{"compound": "Ni3CdN", "space_group": "Pm-3m", "system": "r2SCAN structure", "method": "r2SCAN + SOC + Boltzmann transport with a constant mean free path", "remark": "the same calculation in r2SCAN missed its lab check; the mean Hall coefficient's sign depends on the scattering that is assumed", "initial slope dρ_H/dB of the ordinary Hall resistivity at 295 K (negative if electron-like) [×10⁻¹⁰ m³/C]": 0.702}
{"compound": "SrAu2Ga2", "space_group": "P4/nmm", "system": "r2SCAN structure", "method": "r2SCAN + Boltzmann transport with a constant relaxation time", "remark": "this method missed its lab check on Hall coefficients for a constant mean free path; the mean Hall coefficient's sign depends on the scattering that is assumed; so anisotropic that a polycrystal's value can lie far from the mean", "ordinary Hall coefficient R_0 at 295 K in a weak field parallel to a (negative for electron-like carriers) [×10⁻¹⁰ m³/C]": -0.149, "low-field ordinary Hall coefficient R_H at 295 K for B ∥ c [×10⁻¹⁰ m³/C]": -0.992, "low-field ordinary Hall constant at 295 K, averaged over field directions (positive if hole-like) [×10⁻¹⁰ m³/C]": -0.430}
{"compound": "LiMo6S8", "space_group": "R-3", "system": "r2SCAN structure", "method": "r2SCAN + SOC + Boltzmann transport with a constant relaxation time", "remark": "the same calculation in r2SCAN missed its lab check on Hall coefficients for a constant mean free path", "ordinary Hall coefficient R_0 at 295 K in a weak field parallel to a (negative for electron-like carriers) [×10⁻¹⁰ m³/C]": 1.13, "low-field ordinary Hall coefficient R_H at 295 K for B ∥ c [×10⁻¹⁰ m³/C]": 0.522, "low-field ordinary Hall constant at 295 K, averaged over field directions (positive if hole-like) [×10⁻¹⁰ m³/C]": 0.927}
{"compound": "MgRuSn4", "space_group": "I4/mcm", "system": "r2SCAN structure", "method": "LAK + Boltzmann transport with a constant mean free path", "remark": "the same calculation in r2SCAN missed its lab check; the mean Hall coefficient's sign depends on the scattering that is assumed; so anisotropic that a polycrystal's value can lie far from the mean", "ordinary Hall coefficient R_0 at 295 K in a weak field parallel to a (negative for electron-like carriers) [×10⁻¹⁰ m³/C]": -18.8, "low-field ordinary Hall coefficient R_H at 295 K for B ∥ c [×10⁻¹⁰ m³/C]": -22.5, "low-field ordinary Hall constant at 295 K, averaged over field directions (positive if hole-like) [×10⁻¹⁰ m³/C]": -20.0}
{"compound": "B2 YTl", "method": "r2SCAN + Boltzmann transport with electron-phonon scattering", "remark": "this method missed its lab check on Hall coefficients for a constant mean free path", "initial slope dρ_H/dB of the ordinary Hall resistivity at 295 K (negative if electron-like) [×10⁻¹⁰ m³/C]": -4.84, "Hall mobility limited by electron-phonon scattering at T = 295 K [cm²/Vs]": 14}
{"compound": "β1-Mg3In", "system": "r2SCAN structure", "method": "HSE06 + Boltzmann transport with a constant mean free path", "remark": "the same calculation in r2SCAN missed its lab check", "ordinary Hall coefficient R_0 at 295 K in a weak field parallel to a (negative for electron-like carriers) [×10⁻¹⁰ m³/C]": 1.11, "low-field ordinary Hall coefficient R_H at 295 K for B ∥ c [×10⁻¹⁰ m³/C]": -1.93, "low-field ordinary Hall constant at 295 K, averaged over field directions (positive if hole-like) [×10⁻¹⁰ m³/C]": 0.098}
{"compound": "PbTa3S6", "space_group": "P63/mcm", "system": "r2SCAN structure", "method": "LAK + Boltzmann transport with a constant mean free path", "remark": "the same calculation in r2SCAN missed its lab check; so anisotropic that a polycrystal's value can lie far from the mean", "ordinary Hall coefficient R_0 at 295 K in a weak field parallel to a (negative for electron-like carriers) [×10⁻¹⁰ m³/C]": 8.89, "low-field ordinary Hall coefficient R_H at 295 K for B ∥ c [×10⁻¹⁰ m³/C]": 16.4, "low-field ordinary Hall constant at 295 K, averaged over field directions (positive if hole-like) [×10⁻¹⁰ m³/C]": 11.4}
{"compound": "Pt3Al", "space_group": "Pm-3m", "system": "r2SCAN structure", "method": "r2SCAN + Boltzmann transport with a constant mean free path", "remark": "this method missed its lab check; the lattice has imaginary phonons at 295 K in one or more functionals", "initial slope dρ_H/dB of the ordinary Hall resistivity at 295 K (negative if electron-like) [×10⁻¹⁰ m³/C]": 1.96}
{"compound": "ScRhSi", "space_group": "Pnma", "system": "r2SCAN structure, axes b < a < c", "method": "LAK + Boltzmann transport with a constant relaxation time", "remark": "the same calculation in r2SCAN missed its lab check on Hall coefficients for a constant mean free path; the mean Hall coefficient's sign depends on the scattering that is assumed", "ordinary Hall coefficient R_0 at 295 K in a weak field parallel to a (negative for electron-like carriers) [×10⁻¹⁰ m³/C]": 2.06, "ordinary Hall coefficient for B ∥ b and ω_cτ ≪ 1 at 295 K (R_H < 0 for electrons) [×10⁻¹⁰ m³/C]": 1.49, "low-field ordinary Hall coefficient R_H at 295 K for B ∥ c [×10⁻¹⁰ m³/C]": -3.29, "low-field ordinary Hall constant at 295 K, averaged over field directions (positive if hole-like) [×10⁻¹⁰ m³/C]": 0.085}
{"compound": "Ti2InN MAX phase", "method": "r2SCAN + Boltzmann transport with electron-phonon scattering", "remark": "this method missed its lab check on Hall coefficients for a constant mean free path", "ordinary Hall coefficient R_0 at 295 K in a weak field parallel to a (negative for electron-like carriers) [×10⁻¹⁰ m³/C]": -11.2, "low-field ordinary Hall coefficient R_H at 295 K for B ∥ c [×10⁻¹⁰ m³/C]": -9.62, "low-field ordinary Hall constant at 295 K, averaged over field directions (positive if hole-like) [×10⁻¹⁰ m³/C]": -10.7, "phonon-limited Hall mobility at 295 K from direction-averaged transport coefficients [cm²/Vs]": 32}
{"compound": "LaZn2Al2", "space_group": "I4/mmm", "system": "r2SCAN structure", "method": "r2SCAN + Boltzmann transport with a constant mean free path", "remark": "this method missed its lab check; a component's sign depends on the scattering that is assumed", "ordinary Hall coefficient R_0 at 295 K in a weak field parallel to a (negative for electron-like carriers) [×10⁻¹⁰ m³/C]": 7.38, "low-field ordinary Hall coefficient R_H at 295 K for B ∥ c [×10⁻¹⁰ m³/C]": 1.52, "low-field ordinary Hall constant at 295 K, averaged over field directions (positive if hole-like) [×10⁻¹⁰ m³/C]": 5.42}
{"compound": "LaRuSi3", "space_group": "I4mm", "system": "r2SCAN structure", "method": "HSE06 + Boltzmann transport with a constant relaxation time", "remark": "the same calculation in r2SCAN missed its lab check on Hall coefficients for a constant mean free path", "ordinary Hall coefficient R_0 at 295 K in a weak field parallel to a (negative for electron-like carriers) [×10⁻¹⁰ m³/C]": 0.852, "low-field ordinary Hall coefficient R_H at 295 K for B ∥ c [×10⁻¹⁰ m³/C]": 1.82, "low-field ordinary Hall constant at 295 K, averaged over field directions (positive if hole-like) [×10⁻¹⁰ m³/C]": 1.18}